{"compound": "MoSeS (molybdenum sulfoselenide)", "space_group": "#12", "system": "biaxially strained by +1% in the (100) plane", "method": "LDA", "computed direct gap Eg,dir [eV]": 1.395}
{"compound": "GeSi2N4", "space_group": "#11", "system": "biaxially strained by -1.2% in the (001) plane", "method": "PBEsol", "remark": "doubtful", "E(ε) − E(0) [meV/atom]": 4.593}
{"compound": "Al5P4As", "space_group": "Imm2", "method": "PBE+D3(BJ)", "volume per atom [Å^3/atom]": 20.8}
{"compound": "Zn2SiO4", "space_group": "I-42d", "method": "HSE06@PBE", "computed band gap [eV]": 4.69, "measured": "Zn2SiO4 (willemite, R-3): band gap = 5.4 eV"}